Ge5Si (space group P-3m1, no. 164) by PET-MAD-S 1.6 (machine-learned potential) => volume 22.4 Å³ per atom
ZrMoS4 (space group P-6m2), +1.5% uniaxial strain along [11-20], other dimensions held by PBE+D3(BJ) (remark: doubtful) => density of states within about 0.2 eV of the Fermi level 0.173 states/eV per atom
Cd2MgSeTe2 (space group Cm, no. 8) by r2SCAN+D4 => hole mass (harmonic mean over directions) 0.322 m_e
Na3InF6 (space group Fm-3m), at 10 GPa by MACE-MPA-0+D3(BJ) (machine-learned potential) => lowest optical phonon at the zone centre (negative if imaginary) -185.9 cm⁻¹
elpasolite YLiCs2Cl6, ε_[001] = -2.4%, uniaxial by LDA => energy relative to the unstrained cell 2.086 meV/atom, uniaxial stress, positive in tension -1.083 GPa
ZnCdS2 (space group R3m, no. 160) by GGA-PBEsol => volume 21.8 Å³ per atom
MoHfP2 (space group Imm2, no. 44), ε_[001] = -2.4%, uniaxial by GGA-PBEsol => volume 15.6 Å³ per atom
TiNb3Ir8 (space group P-4m2) by GGA-PBE => density of states within about 0.4 eV of the Fermi level 1.241 states/eV per atom